First-principles data

cubic MnZrF6 [Fm-3m, no. 225] by DFT (PBEsol) (remark: doubtful: two programs disagree under PBEsol) → lowest optical phonon at the zone centre (negative if imaginary) 17.62 cm⁻¹
ordered AlP0.5As0.5 [R-3m, no. 166], +0.8% equibiaxial strain in (0001) by PET-OMat-S (machine-learned potential) → lowest optical phonon at the zone centre (negative if imaginary) 67.22 cm⁻¹
ordered KNa0.5Li0.5ZnSe2 [C222, no. 21] by HSE06 hybrid DFT → calculated band gap 2.5 eV
ordered In0.5Ga0.5As0.25Sb0.75 [P-4m2, no. 115] by HSE06 hybrid DFT → elastic constant C33 80.45 GPa, elastic constant C44 38.05 GPa, Poisson's ratio (Hill average) 0.255, Vickers hardness (empirical estimate) 4.546 GPa, longitudinal speed of sound in a polycrystal 4.065 km/s, transverse speed of sound in a polycrystal 2.331 km/s
FeMn2CoAl2 [I4/mmm, no. 139] by MACE-MPA-0 (machine-learned potential) → shear modulus (Hill average) 76.93 GPa, Young's modulus (Hill average) 194.9 GPa, highest zone-centre vibration of the computed cell 334.7 cm⁻¹, energy of mixing from FeCo3Al2 and FeMn3Al2 in the P4/mmm structure 40.26 meV/atom, Poisson's ratio (Hill average) 0.266, longitudinal speed of sound in a polycrystal 6.176 km/s
A15 Cr3Pt [Pm-3n, no. 223], at a pressure of 4.5 GPa by r2SCAN meta-GGA → density of states within about 0.2 eV of the Fermi level 1.413 states/eV per atom
HfSnS2Se2 [Cm, no. 8] by HSE06+D3(BJ) → calculated smallest direct gap 1.029 eV
ordered Cd0.4Hg0.4Zn0.2S [I-4m2, no. 119] by DFT (PBEsol) → lowest optical phonon at the zone centre (negative if imaginary) 27.08 cm⁻¹